Simulation summary

According to DFT (r2SCAN), BiSrBaO₄ (I4mm, #107) has a density of states at the Fermi energy of 0.10 per eV per atom.